Simulation summary

formula, space group, system, method, result
copper, "Fm-3m, cubic", "substitutional-interstitial Mg-N pair (Mg on the Cu site), supercell of 108 sites, pair distance 2.00 Å, 4 shared host neighbours, N with 5 neighbouring Cu", r2SCAN meta-GGA, change in the relaxation volume on pairing 0.0 Å³; largest displacement of a host atom 0.18 Å; Bader charge of Mg 1.55 e; shortest Mg-Cu distance 2.52 Å; displacement of Mg off the lattice site 0.13 Å; Bader charge of N -1.35 e
iridium, "Fm-3m, cubic", "pair of nitrogen interstitials, supercell: 108 sites, separation: 3.26 Å, shared host neighbors: none, Ir neighbors of each N: 4", r2SCAN meta-GGA, change in the relaxation volume on pairing 0.1 Å³; largest displacement of a host atom 0.25 Å; Bader charge of N -0.86 e; shortest N-Ir distance 1.91 Å
aluminum, "Fm-3m, cubic", "substitutional-interstitial Ru-H pair (Ru on the Al site), separated by 4.41 Å, 1 host atom adjacent to both, 4 Al around H, 108-site supercell", r2SCAN meta-GGA, change in the relaxation volume on pairing 0.0 Å³; largest displacement of a host atom 0.17 Å; Bader charge of Ru -3.24 e; shortest Ru-Al distance 2.71 Å; displacement of Ru off the lattice site 0.06 Å; Bader charge of H -1.16 e
CuAl2, I4/mcm, "Ti-C pair (Ti on Al's site and interstitial C), θ phase structure, 96-site supercell, 1.94 Å apart, sharing 1 host neighbour, C beside 3 Al", r2SCAN meta-GGA, change in the relaxation volume on pairing 1.4 Å³; largest displacement of a host atom 0.23 Å; Bader charge of Ti 1.39 e; shortest Ti-Cu distance 2.61 Å; displacement of Ti off the lattice site 0.06 Å; Bader charge of C -2.41 e
Ru, P63/mmc, "Ti-Ti pair (Ti on Ru's site), 96-site supercell, 5.06 Å apart, on lattice sites 5.06 Å apart, sharing 1 host neighbour", r2SCAN meta-GGA, change in the relaxation volume on pairing 0.0 Å³; largest displacement of a host atom 0.03 Å; Bader charge of Ti 1.43 e; shortest Ti-Ru distance 2.64 Å; displacement of Ti off the lattice site 0.01 Å
molybdenum, "Im-3m, cubic", "substitutional-interstitial Ti-H pair (Ti on the Mo site), supercell of 108 sites, pair distance 2.81 Å, 2 shared host neighbours, H with 4 neighbouring Mo", r2SCAN meta-GGA, change in the relaxation volume on pairing 0.0 Å³; largest displacement of a host atom 0.08 Å; Bader charge of Ti 1.21 e; shortest Ti-Mo distance 2.74 Å; displacement of Ti off the lattice site 0.01 Å; Bader charge of H -0.54 e